{"compound": "Ti3Cu4", "space_group": "I4/mmm, no. 139", "method": "DFT (r2SCAN)", "imaginary dielectric function ε_2 (interband only) at 3 eV": 13, "imaginary dielectric function ε_2 (interband only) at 5 eV": 9.7}
{"compound": "TiTa2V2B6", "space_group": "Cmmm, no. 65", "method": "DFT (r2SCAN)", "imaginary dielectric function ε_2 (interband only) at 3 eV": 17, "imaginary dielectric function ε_2 (interband only) at 5 eV": 11}
{"compound": "NbNiB", "space_group": "Cmcm, no. 63", "method": "DFT (r2SCAN)", "imaginary dielectric function ε_2 (interband only) at 3 eV": 22, "imaginary dielectric function ε_2 (interband only) at 5 eV": 9.8}
{"compound": "Ag5Ga2Al2", "space_group": "C2/m, no. 12", "method": "DFT (r2SCAN)", "imaginary dielectric function ε_2 (interband only) at 0.5 eV": 109, "imaginary dielectric function ε_2 (interband only) at 0.75 eV": 79, "imaginary dielectric function ε_2 (interband only) at 1 eV": 58, "imaginary dielectric function ε_2 (interband only) at 1.25 eV": 42, "imaginary dielectric function ε_2 (interband only) at 1.5 eV": 35, "imaginary dielectric function ε_2 (interband only) at 2 eV": 22}
{"compound": "Ca2Pd4AgSb3", "space_group": "P-4m2, no. 115", "method": "DFT (r2SCAN)", "imaginary dielectric function ε_2 (interband only) at 3 eV": 8.2, "imaginary dielectric function ε_2 (interband only) at 5 eV": 6.1}
{"compound": "MgAgZn", "space_group": "Immm, no. 71", "method": "DFT (r2SCAN)", "imaginary dielectric function ε_2 (interband only) at 3 eV": 8.7, "imaginary dielectric function ε_2 (interband only) at 5 eV": 2.0}
{"compound": "ScRu2Sn", "space_group": "P4/mmm", "method": "DFT (r2SCAN)", "imaginary dielectric function ε_2 (interband only) at 3 eV": 16, "imaginary dielectric function ε_2 (interband only) at 5 eV": 15}
{"compound": "RuRhPt", "space_group": "I4mm, no. 107", "method": "DFT (r2SCAN)", "imaginary dielectric function ε_2 (interband only) at 0.5 eV": 181, "imaginary dielectric function ε_2 (interband only) at 0.75 eV": 131, "imaginary dielectric function ε_2 (interband only) at 1 eV": 94, "imaginary dielectric function ε_2 (interband only) at 1.25 eV": 75, "imaginary dielectric function ε_2 (interband only) at 1.5 eV": 54, "imaginary dielectric function ε_2 (interband only) at 2 eV": 34}
{"compound": "Cu2Ag2Au7", "space_group": "Imm2, no. 44", "method": "DFT (r2SCAN)", "imaginary dielectric function ε_2 (interband only) at 3 eV": 7.0, "imaginary dielectric function ε_2 (interband only) at 5 eV": 4.4}
{"compound": "Mg2Zr3Ag2", "space_group": "Cmmm, no. 65", "method": "DFT (r2SCAN)", "imaginary dielectric function ε_2 (interband only) at 3 eV": 11, "imaginary dielectric function ε_2 (interband only) at 5 eV": 5.0}
{"compound": "Y2Ni3IrSi4", "space_group": "P-4m2, no. 115", "method": "DFT (r2SCAN)", "imaginary dielectric function ε_2 (interband only) at 3 eV": 12, "imaginary dielectric function ε_2 (interband only) at 5 eV": 8.1}
{"compound": "Hf2NiGa3", "space_group": "Cm, no. 8", "method": "DFT (r2SCAN)", "imaginary dielectric function ε_2 (interband only) at 0.5 eV": 63, "imaginary dielectric function ε_2 (interband only) at 0.75 eV": 41, "imaginary dielectric function ε_2 (interband only) at 1 eV": 35, "imaginary dielectric function ε_2 (interband only) at 1.25 eV": 24, "imaginary dielectric function ε_2 (interband only) at 1.5 eV": 21, "imaginary dielectric function ε_2 (interband only) at 2 eV": 17}
{"compound": "MnNiRh2", "space_group": "P4/mmm, no. 123", "method": "DFT (r2SCAN)", "imaginary dielectric function ε_2 (interband only) at 0.5 eV": 176, "imaginary dielectric function ε_2 (interband only) at 0.75 eV": 101, "imaginary dielectric function ε_2 (interband only) at 1 eV": 66, "imaginary dielectric function ε_2 (interband only) at 1.25 eV": 47, "imaginary dielectric function ε_2 (interband only) at 1.5 eV": 38, "imaginary dielectric function ε_2 (interband only) at 2 eV": 25}
{"compound": "CaPtSn4", "space_group": "P21/m", "method": "DFT (r2SCAN)", "imaginary dielectric function ε_2 (interband only) at 0.5 eV": 105, "imaginary dielectric function ε_2 (interband only) at 0.75 eV": 84, "imaginary dielectric function ε_2 (interband only) at 1 eV": 55, "imaginary dielectric function ε_2 (interband only) at 1.25 eV": 40, "imaginary dielectric function ε_2 (interband only) at 1.5 eV": 35, "imaginary dielectric function ε_2 (interband only) at 2 eV": 22}
{"compound": "MgZn6Ga12", "space_group": "R-3", "method": "DFT (r2SCAN)", "imaginary dielectric function ε_2 (interband only) at 0.5 eV": 227, "imaginary dielectric function ε_2 (interband only) at 0.75 eV": 143, "imaginary dielectric function ε_2 (interband only) at 1 eV": 95, "imaginary dielectric function ε_2 (interband only) at 1.25 eV": 76, "imaginary dielectric function ε_2 (interband only) at 1.5 eV": 51, "imaginary dielectric function ε_2 (interband only) at 2 eV": 25}
{"compound": "La7Ir3", "space_group": "P63mc", "method": "DFT (r2SCAN)", "imaginary dielectric function ε_2 (interband only) at 3 eV": 13, "imaginary dielectric function ε_2 (interband only) at 5 eV": 7.8}
{"compound": "BaAu6Si2", "space_group": "P4/mmm, no. 123", "method": "DFT (r2SCAN)", "imaginary dielectric function ε_2 (interband only) at 3 eV": 10, "imaginary dielectric function ε_2 (interband only) at 5 eV": 5.1}
{"compound": "Ca2Cu2In", "space_group": "Immm, no. 71", "method": "DFT (r2SCAN)", "imaginary dielectric function ε_2 (interband only) at 0.5 eV": 50, "imaginary dielectric function ε_2 (interband only) at 0.75 eV": 70, "imaginary dielectric function ε_2 (interband only) at 1 eV": 60, "imaginary dielectric function ε_2 (interband only) at 1.25 eV": 38, "imaginary dielectric function ε_2 (interband only) at 1.5 eV": 17, "imaginary dielectric function ε_2 (interband only) at 2 eV": 8.0}
{"compound": "Pt4Cu3Al2", "space_group": "P-3m1, no. 164", "method": "DFT (r2SCAN)", "imaginary dielectric function ε_2 (interband only) at 0.5 eV": 30, "imaginary dielectric function ε_2 (interband only) at 0.75 eV": 46, "imaginary dielectric function ε_2 (interband only) at 1 eV": 35, "imaginary dielectric function ε_2 (interband only) at 1.25 eV": 33, "imaginary dielectric function ε_2 (interband only) at 1.5 eV": 26, "imaginary dielectric function ε_2 (interband only) at 2 eV": 14}
{"compound": "Sr2Au3", "space_group": "Cmcm, no. 63", "method": "DFT (r2SCAN)", "imaginary dielectric function ε_2 (interband only) at 3 eV": 8.1, "imaginary dielectric function ε_2 (interband only) at 5 eV": 4.4}
{"compound": "La2AuGa", "space_group": "P21/m", "method": "DFT (r2SCAN)", "imaginary dielectric function ε_2 (interband only) at 3 eV": 5.6, "imaginary dielectric function ε_2 (interband only) at 5 eV": 9.2}
{"compound": "ZrAgAu6", "space_group": "C2/m, no. 12", "method": "DFT (r2SCAN)", "imaginary dielectric function ε_2 (interband only) at 0.5 eV": 60, "imaginary dielectric function ε_2 (interband only) at 0.75 eV": 43, "imaginary dielectric function ε_2 (interband only) at 1 eV": 33, "imaginary dielectric function ε_2 (interband only) at 1.25 eV": 31, "imaginary dielectric function ε_2 (interband only) at 1.5 eV": 22, "imaginary dielectric function ε_2 (interband only) at 2 eV": 18}
{"compound": "CrMnNi2", "space_group": "I4/mmm, no. 139", "method": "DFT (r2SCAN)", "imaginary dielectric function ε_2 (interband only) at 3 eV": 22, "imaginary dielectric function ε_2 (interband only) at 5 eV": 6.7}
{"compound": "ZrInBi", "space_group": "I4/mmm, no. 139", "method": "r²SCAN+rVV10", "imaginary dielectric function ε_2 (interband only) at 3 eV": 19, "imaginary dielectric function ε_2 (interband only) at 5 eV": 8.9}
{"compound": "PdZrTe3", "space_group": "P21/m, no. 11", "method": "r²SCAN+rVV10", "imaginary dielectric function ε_2 (interband only) at 3 eV": 9.5, "imaginary dielectric function ε_2 (interband only) at 5 eV": 7.3}
{"compound": "BaCa2Mg2Sn2", "space_group": "R-3m, no. 166", "method": "DFT (r2SCAN)", "imaginary dielectric function ε_2 (interband only) at 3 eV": 14, "imaginary dielectric function ε_2 (interband only) at 5 eV": 6.8}
{"compound": "Ta6Nb5Au", "space_group": "Immm, no. 71", "method": "DFT (r2SCAN)", "imaginary dielectric function ε_2 (interband only) at 0.5 eV": 141, "imaginary dielectric function ε_2 (interband only) at 0.75 eV": 82, "imaginary dielectric function ε_2 (interband only) at 1 eV": 57, "imaginary dielectric function ε_2 (interband only) at 1.25 eV": 46, "imaginary dielectric function ε_2 (interband only) at 1.5 eV": 34, "imaginary dielectric function ε_2 (interband only) at 2 eV": 21}
{"compound": "In6GaBi4", "space_group": "P-6m2", "method": "r²SCAN+rVV10", "imaginary dielectric function ε_2 (interband only) at 0.5 eV": 168, "imaginary dielectric function ε_2 (interband only) at 0.75 eV": 156, "imaginary dielectric function ε_2 (interband only) at 1 eV": 98, "imaginary dielectric function ε_2 (interband only) at 1.25 eV": 65, "imaginary dielectric function ε_2 (interband only) at 1.5 eV": 42, "imaginary dielectric function ε_2 (interband only) at 2 eV": 23}
{"compound": "YAg6Zn6", "space_group": "Immm, no. 71", "method": "DFT (r2SCAN)", "imaginary dielectric function ε_2 (interband only) at 3 eV": 7.6, "imaginary dielectric function ε_2 (interband only) at 5 eV": 5.6}
{"compound": "Mg4Ir2InGe", "space_group": "P-6m2, no. 187", "method": "DFT (r2SCAN)", "imaginary dielectric function ε_2 (interband only) at 0.5 eV": 29, "imaginary dielectric function ε_2 (interband only) at 0.75 eV": 28, "imaginary dielectric function ε_2 (interband only) at 1 eV": 18, "imaginary dielectric function ε_2 (interband only) at 1.25 eV": 14, "imaginary dielectric function ε_2 (interband only) at 1.5 eV": 14, "imaginary dielectric function ε_2 (interband only) at 2 eV": 15}
{"compound": "YCuGa", "space_group": "Pnma, no. 62", "method": "DFT (r2SCAN)", "imaginary dielectric function ε_2 (interband only) at 3 eV": 8.3, "imaginary dielectric function ε_2 (interband only) at 5 eV": 8.6}
{"compound": "MgNi2Ga", "space_group": "Fm-3m, no. 225", "method": "DFT (r2SCAN)", "imaginary dielectric function ε_2 (interband only) at 0.5 eV": 10, "imaginary dielectric function ε_2 (interband only) at 0.75 eV": 6.7, "imaginary dielectric function ε_2 (interband only) at 1 eV": 8.7, "imaginary dielectric function ε_2 (interband only) at 1.25 eV": 9.8, "imaginary dielectric function ε_2 (interband only) at 1.5 eV": 11, "imaginary dielectric function ε_2 (interband only) at 2 eV": 10}